{"compound": "BaCd2SbP", "space_group": "P3m1", "method": "r2SCAN+rVV10", "E_form [eV per atom]": -0.68}
{"compound": "Eu(SO4)F", "space_group": "Pnma", "method": "r²SCAN", "E_form [eV per atom]": -2.47}
{"compound": "Sc₂PdAl₃", "space_group": "P6₃/mmc, no. 194", "method": "r²SCAN", "E_form [eV per atom]": -0.74}
{"compound": "RbSeH·H₂O", "space_group": "Cmc2₁, no. 36", "method": "r2SCAN+rVV10", "E_form [eV per atom]": -0.93}
{"compound": "Hf₃Nb₂B₆", "space_group": "Cmmm, no. 65", "method": "r²SCAN", "E_form [eV per atom]": -0.89}
{"compound": "Ra2CaUO6", "space_group": "C2/m", "method": "r²SCAN", "E_form [eV per atom]": -3.34}
{"compound": "NiTiVS₄", "space_group": "Imma, no. 74", "method": "r²SCAN", "E_form [eV per atom]": -1.18}
{"compound": "CaNi₅As₂", "space_group": "Immm, no. 71", "method": "r²SCAN", "E_form [eV per atom]": -0.41}
{"compound": "EuGe₂I₆", "space_group": "C2/m, no. 12", "method": "r2SCAN+rVV10", "E_form [eV per atom]": -0.81}
{"compound": "Nd₃Tb(PO₄)₄", "space_group": "Cm, no. 8", "method": "r²SCAN", "E_form [eV per atom]": -3.25}
{"compound": "BaAuF₆", "space_group": "P1̄, no. 2", "method": "r²SCAN", "E_form [eV per atom]": -2.31}
{"compound": "Dy₂OsB₆", "space_group": "Pbam, no. 55", "method": "r²SCAN", "E_form [eV per atom]": -0.74}
{"compound": "ScMn₄As₂", "space_group": "P4₂/mnm, no. 136", "method": "r²SCAN", "E_form [eV per atom]": -0.51}
{"compound": "LaSc₂", "space_group": "P3̄m1, no. 164", "method": "r²SCAN", "E_form [eV per atom]": 0.08}
{"compound": "C₁₀H₂₆Co₃N₄O₂₀P₄", "space_group": "P1̄, no. 2", "method": "r2SCAN+U+rVV10", "E_form [eV per atom]": -0.95}
{"compound": "Sc₂MgAu₆", "space_group": "C2/m, no. 12", "method": "r²SCAN", "E_form [eV per atom]": -0.69}